At the r²SCAN (VASP, relaxed, arrangements: 3) level, Si hopping along O-Si⁴⁺-O at a Si(110)/SiO2 interface, model A (around 8: Si-O-Si 129° and 153°) at -0.1% strain shows a formation energy E_f relative to the atom in bulk crystalline Si of 3.75 eV.
At the HSE06 (CP2K, on relaxed structures) level, the As atom jumping along the 146° Si³⁺–O–Si³⁺ linkage at site 21 of a roughened Si(001)–SiO₂ interface shows a formation energy E_f relative to the atom in bulk crystalline Si of 4.12 eV.